NiAl$_2$Se$_4$ in R$\bar{3}$m by r2SCAN+rVV10 -> electron density-of-states effective mass 5.1 m_e, CB effective density of states at 300 K 2.9e+20 cm⁻³, E(next same-spin CB) − E(lowest CB) 0.00 eV, hole mass 3.2 m_e, density of states effective mass of holes 6.7 m_e, effective density of states for holes at T = 300 K 4.3e+20 cm⁻³
Ba$_2$LaCu$_2$CoO$_7$ in Pmmm by r2SCAN+U -> average Bader volume of Ba 22.2 Å^3, average Bader volume of La 17.0 Å^3, average Bader volume of Cu 10.0 Å^3, average Bader volume of Co 12.4 Å^3, average Bader volume of O 12.5 Å^3
Zr$_4$GaSb in P4/mcc by r2SCAN -> lightness (L*) 77, a* -2, color parameter b* 5, chroma (C*$_{ab}$) 5
KTmS$_2$ in R$\bar{3}$m by r2SCAN -> 3p orbital population per K atom (occupied states) 6.0, VBM-referenced center of mass of the occupied K 3p partial DOS -12.91 eV, 5d orbital population per Tm atom (occupied states) 1.8, 3p orbital population per S atom (occupied states) 4.9, VBM-referenced center of mass of the occupied S 3p partial DOS -1.54 eV
Ti$_2$TaSe$_6$ in P$\bar{3}$1m by r2SCAN+rVV10 -> minimum Ti–Se interatomic distance 2.56 angstrom, minimum Ta–Se interatomic distance 2.57 angstrom
TaVRhPt in Pmmm by r2SCAN -> maximum ρλ over the transport axes 16.6 ×10⁻¹⁶ Ω m²
Hf$_2$TaAlB$_8$ in P6/mmm by r2SCAN -> maximum ρλ over the transport axes 24.4 ×10⁻¹⁶ Ω m²
Y$_3$GaC in Imma by r2SCAN -> electric field gradient V$_{zz}$ at Ga -0.29 ×10²¹ V/m², quadrupole asymmetry parameter for gallium 0.91, Ga quadrupolar coupling constant C$_Q$ (absolute value) 1.18 MHz, highest NQR transition frequency for Ga 0.668 MHz, electric field gradient V$_{zz}$ at C -0.15 ×10²¹ V/m², quadrupole asymmetry parameter for carbon 0.62
AgTiS$_2$ in P6$_3$/mmc by r2SCAN -> DOS(E$_F$) 0.42 per eV per atom
Cu$_2$HgSiSe$_4$ in I$\bar{4}$2m by r2SCAN -> electron density-of-states effective mass 0.064 m_e, CB effective density of states at 300 K 4e+17 cm⁻³, energy offset of the second conduction band from the first 1.76 eV, hole mass 0.77 m_e, density of states effective mass of holes 1.6 m_e, effective density of states for holes at T = 300 K 5e+19 cm⁻³
K$_2$Cd(O$_2$)(SeO$_4$)$_2$ in P$\bar{1}$ by HSE06 -> calculated direct band gap 4.09 eV
ZnMn3O(PO4)3 in P21/m by HSE06 -> calculated band gap 2.44 eV